Simulation summary

According to r²SCAN, the (101) surface of NpAu2Si2 (space group I4/mmm) (ending in Au over Si) has a work function of 4.78 eV.

At the r²SCAN level, a neutral missing silicon atom in W$_3$Sc$_2$Si$_4$ (space group Pnma, no. 62) (Si-rich chemical potential, lattice site 4c, frac. coords. [0.3, 0.25, 0.14]) shows a defect formation energy of 2.55 eV.

At the r²SCAN level, Ba4YMn3O12 (space group R-3m) shows a nearest neighbours (Mn–O) of 1.81 Å, a nearest neighbours (Y–O) of 2.20 Å and a nearest neighbours (Ba–O) of 2.81 Å.

At the r²SCAN with HSE06 band edges level, a lithium dopant on a strontium site in SnSrS$_3$ (space group Pnma, no. 62) (at the chemical potential limit most favorable to the defect) (remark: further charges may be stable) shows a formation energy with Fermi level in mid gap of 0.96 eV.